When ZnO (P63mc) with V on 6.25% of the Zn sites (2.6×10²¹ cm⁻³) (periodic array of neutral dopants, at the undoped r2SCAN lattice, no spin-orbit coupling) is calculated with LAK on r2SCAN geometries (remark: not checked against measurements), the calculated average majority-spin in-gap impurity band energy relative to the VBM is 1.26 eV, the calculated low-energy edge of the spin-majority impurity band (IB) in the forbidden gap, measured from the VB top is 1.20 eV, the calculated upper limit of the majority-spin band of impurity gap states above the valence-band maximum (VBM) is 1.35 eV, the occupancy of the majority-spin in-gap impurity band is 100 %, the percentage vanadium character of the dopant-induced in-gap band in the majority spin channel is 80 % and the projection of the spin-up (majority) in-gap impurity band onto the atoms adjacent to V is 12 %.

When diffusion of the Ga_Ca-V_Ca complex in fluorite calcium difluoride (path: the lowest for long-range travel, charge -1) is calculated with DFT-PBEsol (remark: not checked against measurements), the migration barrier Em is 1.63 eV.

When the band of the C-H stretch of CH3 bonded to three Mo (the highest in wavenumber of 3 such; one mode per cell) at the reacting site after the step InMe3 → InMe2* + Me* on bare Mo(110) (1.1 nm² cell) is calculated with rev-vdW-DF2 (remark: the product may have lower forms), the d_avg of the bonds involved in the stretching mode is 1.121 Å.

We ran r2SCAN+rVV10 with HSE06 band edges on Al incorporated on the Sb sublattice in stibnite diantimony trisulfide (4c site, 5-fold coordinated by sulfur, average site–S distance 2.70 Å) (remark: a lower state may be missing; such peaks were too low in GaN) and found that its peak emission energy Eem for hole capture at charge -2 (if radiative) is 0.74 eV.

We ran rev-vdW-DF2 on the reaction Hf(NH2)CpCl* → Hf(NH2)(Cp)* + Cl* on Hf/N-terminated HfN(100) (remark: this method missed its lab check) and found that its intrinsic activation energy of the surface step, from the adsorbed reactant is 0.47 eV.

We ran transition-state theory on r2SCAN+rVV10 on the reaction GaCl3(g) → GaCl2* + Cl* (dissociative adsorption; GaCl2 goes to the As atom and Cl to the Al atom) at two bonded surface atoms (bare Al and bare As) on clean AlAs(110) surface (A_cell = 1.36 nm²) (remark: this method missed its lab check on barriers; the saddle may be that of another motion) and found that its base-10 logarithm of the forward reaction rate constant (s⁻¹) from the adsorbed complex at 400 °C is 7.5, its base-10 logarithm of the forward reaction rate constant (s⁻¹) from the adsorbed complex at 550 °C is 8.5 and its base-10 logarithm of the forward reaction rate constant (s⁻¹) from the adsorbed complex at 700 °C is 9.2.

We ran ωB97X-D3(BJ) on the gas-phase ligand-exchange reaction InF3 + SiH2Cl2 → InHF2 + SiHCl2F and found that its ΔS‡ (298 K, 1 bar, singlet path, vs. separated reactants) is -161.7 J/(mol K) and its ZPE correction to the singlet barrier height measured from the isolated reactants is 3.5 kJ mol⁻¹.

We ran HSE06 (relaxed in HSE06) on H interstitial in amorphous In-Sn-Zn-O (In:Sn:Zn = 1:1:1) (150-atom supercell, sample 3, EF at the CBM, referenced to ½H2) (remark: a learned potential made the glass; the activation energy is too high, to judge by measurements on In-Ga-Zn oxides) and found that its ΔEf(min) + ΔEm(long-range) for charge state +1 is -0.15 eV.

We ran rev-vdW-DF2 on the reaction Cu(P(CH3)3)(Cp)* → Cu(P(CH3)3)* + (Cp)* on Al/Cu-terminated θ-CuAl2(101) (remark: this method missed its lab check; the saddle has no imaginary mode on a rigid slab) and found that its energy of the activated complex relative to the reactant in the gas phase is -1.66 eV.

We ran ωB97M-V/SMD//B3LYP-D4 on HF-induced splitting of Si(OH)3-OSi(OH)3 (SiO2 model cluster) at its Si–O bond under aqueous conditions (extra explicit waters: 4, etchant: 1 M, mechanism: associative) (remark: this method missed its lab check) and found that its electronic energy of the post-reaction complex with respect to the separated reactants is -72.8 kJ mol⁻¹.

When interstitial Be diffusion in B1 magnesium monoxide (path: the lowest for long-range travel, charge +2) is calculated with DFT-r2SCAN (remark: not checked against measurements), the lowest eigenvalue of the saddle-point elastic dipole tensor relative to the orientation-averaged ground state (positive for lattice expansion) is -6.5 eV, the ΔP2 (ΔP1 ≤ ΔP2 ≤ ΔP3), principal values of the saddle-point elastic dipole minus the orientation-averaged ground-state dipole, positive = expansive is 3.8 eV and the largest eigenvalue of ΔPij = Pij(saddle) − ⟨Pij(ground state)⟩ averaged over orientations (positive for lattice expansion) is 17.8 eV.

We ran RPBE//rev-vdW-DF2 on Co(tmeda)Cl2 adsorbed on Si-terminated CoSi2(111) precovered with 8.1 Cl per nm² (1.49 nm² cell, tmeda: tetramethylethylenediamine) (remark: the same calculation in rev-vdW-DF2 missed its lab check on clean surfaces; the surface itself rearranges; an adsorbed state may be short-lived; the clean surface was searched harder than the layer; it binds differently on the clean surface) and found that its change in E_ads with respect to the pristine surface (positive = less strongly bound) is 0.17 eV.

We ran r2SCAN on r2SCAN+rVV10 geometries on intact adsorbed MoF6 on fluorinated monoclinic HfO2(-111) surface (18.3 F/nm²) (surface coverage 0.76 nm⁻²) (remark: the surface is metastable, as it has a lower form; a bond of the surface opens) and found that its vacuum level (VL) shift due to the adsorbate, referenced to the adsorbate-free surface is -0.59 eV.

We ran DFT-r2SCAN on a Ga atom (neighbours O at 1.85, 1.94, 1.98 and 2.09 Å; H at 1.69 Å; nearest metal Zn at 2.82 Å; 1.69 Å from the defect) at an O vacancy holding one H (charge 0; as H on metal; the missing O was bonded to 2 In and 1 Zn; nearest metals Zn at 1.9 Å, In at 1.9 Å, In at 2.9 Å, In at 2.9 Å and Ga at 3.2 Å) in amorphous In-Ga-Zn-O (In:Ga:Zn = 4:2:3) (remark: a learned potential made the glass; this form is never the stable one in HSE06) and found that its s-channel spin population in the atom's projector augmented-wave sphere is 0.014 electrons, its on-site p spin magnetisation within the PAW radius is 0.020 electrons and its local d spin magnetization in the PAW sphere is 0.007 electrons.

When the gas-phase ion-pair formation e⁻ + SeMe(tBu) → SeMe⁻ + tBu⁺ + e⁻ is calculated with B2GP-PLYP-D3(BJ)//ωB97X-D3(BJ) (remark: not checked against measurements), the thermochemical threshold at 0 K is 7.50 eV.

When substitutional F at the O site in a-InGaZnO with In:Ga:Zn = 3:2:1 (where the host O had one 1.84 Å bond to Ga and two bonds to In of 2.08 and 2.11 Å) is calculated with DFT-HSE06 (remark: a learned potential made the glass; not checked against measurements; one site in one model), the Fermi level, counted upwards from the conduction band minimum, at which the ion takes two electrons and parts into a neutral O vacancy and a distant ion (charge +1) is 0.70 eV.

When an O atom (bonded to 1 Ga and 2 Zn; to 1 Ga and 3 Zn without the defect; 3.18 Å from the defect) at interstitial H (charge -1; as a hydroxyl; nearest metals Ga at 2.4 Å, Zn at 2.4 Å, In at 2.7 Å, Ga at 3.0 Å and Ga at 3.0 Å) in amorphous In-Ga-Zn-O (In:Ga:Zn = 1:3:2) is calculated with LAK on r2SCAN geometries (remark: such values missed their lab check; a learned potential made the glass; metals trap two of the electrons, and in HSE06 such forms are almost never as stable as charge +1), the ¹⁷O NMR quadrupolar coupling parameter C_Q is 3.58 MHz.

When Hf incorporated on the Al sublattice adjacent to a vacancy on the N sublattice in wurtzite aluminium nitride (P6_3mc) (spin magnetic moments of 1 and 0 μB in charge states -1 and -2, respectively) is calculated with HISS, the ΔQ in the one-dimensional configuration coordinate diagram (-1/-2) is 1.24 amu^½ Å and the largest shift in atomic position between the relaxed -1 and -2 charge states is 0.10 Å.

When Si3Ge (P-4m2) with Sb on 1.04% of the Si sites (3.8×10²⁰ cm⁻³) (ordered alloy, periodic array of neutral dopants, site beside 2 Si and 2 Ge, at the undoped r2SCAN lattice, site symmetry mm2, no spin-orbit coupling) is calculated with LAK on r2SCAN geometries (remark: the same calculation in HSE06 missed its lab check; another form is close in energy, and other methods may prefer it), the Drude effective mass in the c direction of the dopant-free host with the same number of electrons in rigid bands is 0.368 m₀ and the in-plane (⊥ c) electron optical mass for the rigid-band host at equal carrier concentration is 0.487 m₀.

When Sn incorporated on the Si sublattice adjacent to Zr incorporated on the Si sublattice in α-quartz silicon(IV) oxide (P3_221) (charge +1, spin 1/2, about C1 symmetry, nucleus: Si with 4 O at 1.59 to 1.63 Å, 3.71 Å from the atom with the most spin) is calculated with DFT-HSE06 (remark: the isotropic part lacks core polarization), the ²⁹Si isotropic hyperfine coupling constant is 1.49 MHz and the anisotropic ²⁹Si hyperfine constant b (A∥ = a + 2b) is -0.34 MHz.

We ran r2SCAN+rVV10//rev-vdW-DF2 on SiHI2(ads) on TiSi2(111) (C54 phase, Si-terminated, precovered with C6H6 at 1.7 × 10¹⁴ cm⁻²) (slab cell with a surface area of 1.82 nm²) (remark: the same calculation in rev-vdW-DF2 missed its lab check on clean surfaces; the clean surface's cell may differ in width) and found that its change in E_ads with respect to the pristine surface (positive = less strongly bound) is -0.27 eV.

We ran DFT-HSE06 on Ni migration by the interstitial mechanism in bixbyite In2O3 (Ia-3) (path: the lowest for long-range travel, charge +2) (remark: a loosely converged saddle; not checked against measurements) and found that its migration barrier Em is 1.25 eV and its pressure derivative of the migration barrier, dE_m/dP is 6.8 Å³.

We ran r2SCAN+rVV10 on one HF molecule in amorphous GeSe2 (at one cell's lowest site, centred 3.03 Å from the nearest atom of the undisturbed glass, closest contact H to Se 2.18 Å, at rest) (remark: a learned potential made the glass) and found that its ω_harm of the guest (highest mode, fixed host) is 3170 cm^-1, its harmonic wavenumber ν̃ of the 2nd highest guest mode in a rigid glass matrix is 730 cm^-1, its ω_harm of the guest (3rd highest mode, fixed host) is 620 cm^-1, its rigid-host harmonic frequency ω of guest mode 4 (in descending order of frequency) is 160 cm^-1, its rigid-host harmonic frequency ω of guest mode 5 (in descending order of frequency) is 100 cm^-1 and its rigid-host harmonic frequency ω of guest mode 6 (in descending order of frequency) is 80 cm^-1.

When a Zn atom (bonded to 4 O; 3.94 Å from the defect) at an O vacancy with one H 2.3 Å away (charge -1; as H on metal; the missing O was bonded to 2 In and 2 Zn; the metals nearest to the vacant site are Zn at 1.6 Å, In at 1.8 Å, Zn at 1.9 Å, In at 2.3 Å and Ga at 3.4 Å) in InGaZnO4 (amorphous, quench rate = 270 K/ps) is calculated with DFT-r2SCAN (remark: such values missed their lab check; a learned potential made the glass; it may ionize in a larger cell; metals trap two of the electrons, and in HSE06 such forms are almost never as stable as charge +1; the sign means little, as η is near 1), the QCC C_Q for Zn-67 is -9.6 MHz and the asymmetry ηQ of the quadrupole coupling tensor is 0.97.

We ran RPBE on r2SCAN geometries on Sn on Cu's site in amorphous Cu50Zr50 (mean over sites) (remark: not checked against measurements; a learned potential made the glass; only 1 site gave a value; sites were chosen for an easy hop of the host's atom) and found that its energy gained on bringing a Cu vacancy from far away to a neighbouring site is 0.55 eV.

When Si–Si bond rupture in aqueous medium with OH⁻ as the etching species (silicon represented by the cluster SiH2(SiH3)–SiH3) (extra explicit waters: 4, etchant: 1 M, mechanism: associative) is calculated with r2SCAN-D4/SMD//B3LYP-D4 (remark: this method missed its lab check; the change with temperature is unreliable), the log10 k (Eyring, per bond, k in s⁻¹, 80 °C, 1 M etchant) is 2.2.

When Mg on In's site in InAl3As4 (P-43m) (an ordered alloy) is calculated with DFT-r2SCAN, the Bader charge of the Mg atom in charge state -1 is 1.59 e.

When HI(a) → H(a) + I(a) on the Ru(0001) surface predosed with oxygen to a coverage of 11.8 atoms/nm² (slab cell with a surface area of 1.02 nm²) is calculated with harmonic transition-state theory on r2SCAN+rVV10//rev-vdW-DF2 (remark: the same calculation in rev-vdW-DF2 missed its lab check on clean surfaces' barriers; any barrier to entering the layer is left out; the saddle is mainly another motion than the bond's breaking), the log10 of the reactive sticking probability at 300 °C, assuming no blocking by the layer is 0.0.

We ran DD-PBE0 on HSE06 geometries on Fe on La's site in hexagonal La2O3 (P-3m1) (charge +3, spin 2, about C1 symmetry, nucleus: La with 7 O at 2.31 to 2.71 Å, 6.01 Å from the atom with the most spin) (remark: hardly checked against measurements for such a metal; this charge is never the stable one; a lower, rearranged state exists; the isotropic part lacks core polarization) and found that its ¹³⁹La isotropic hyperfine coupling constant is 1.01 MHz and its b(¹³⁹La) (A∥ = a_iso + 2b) is 8.54 MHz.

When In incorporated on the Cd sublattice adjacent to a vacancy on the Cd sublattice in zinc-blende cadmium(II) telluride (charge -1, atom: In with 4 Te at 2.77 to 2.85 Å, part of the defect) is calculated with DFT-r2SCAN, the ground-state Bader charge of In is 0.81 e.

When the Ta interstitial in alpha-aluminum(III) oxide (M_tot = 2 μ_B at q = -1, M_tot = 1 μ_B at q = -2, metastable state at q = -1) is calculated with DFT-HSE06 (remark: one charge is never the lowest (negative U); such energies were too low in their lab check), the Eem for electron capture at q = -1 (vertical, if radiative) is 0.93 eV, the vertical optical transition energy for electron ionization at q = -2 is 3.30 eV, the classical (Franck-Condon) emission energy for radiative hole capture at charge -2 is 4.81 eV and the vertical absorption energy for exciting a valence band electron to the defect at charge -1 is 7.18 eV.

We ran HSE06 ΔSCF on r2SCAN geometries on Al incorporated on the Si sublattice adjacent to As incorporated on the Si sublattice in 4H-carborundum (4H polytype, charge 0, on the Si site with 4 C at 1.89 to 1.90 Å and the Si site with 4 C at 1.88 to 1.89 Å, atom: As with 4 C at 1.89 to 1.93 Å, part of the defect) (remark: such values missed their lab check) and found that its As 3d core-level shift with respect to As_Si in the +1 charge state is -0.48 eV.